Calculated properties

r2SCAN gives hexagonal ThFe2 [P63/mmc] a self-consistent r2SCAN anisotropy field of 27.9 T, a dimensionless magnetic hardness calculated self-consistently with r²SCAN of 3.82, a theoretical limit of the maximum energy product (self-consistent r2SCAN) of 182 kJ/m³ and a r2SCAN saturation magnetization μ_0M_s of 0.96 T.
r2SCAN gives tetragonal Fe3Ge [I4/mmm] a self-consistent r2SCAN anisotropy field of -4.5 T, a dimensionless magnetic hardness calculated self-consistently with r²SCAN of 0.00, a theoretical limit of the maximum energy product (self-consistent r2SCAN) of 0 kJ/m³ and a r2SCAN saturation magnetization μ_0M_s of 1.87 T.